Computed values

r2SCAN+rVV10 on r2SCAN geometries gives one impact of a neutral 50 eV Ar atom on α-quartz SiO2(0001), 9.7 geminal silanols/nm², after OH → Cl exchange of 6.3 per nm² (incident along the normal, aimed at a point 0.1 Å from the highest Si atom, on a line that passes 1.97 Å from Cl 2.7 Å above the top and 1.32 Å from H 1.7 Å above the top, slab at 0 K, at the moment of the greatest force on the projectile) (remark: not checked against measurements; one trajectory, not a mean) a potential energy referenced to the undisturbed surface and a distant projectile of 21.32 eV.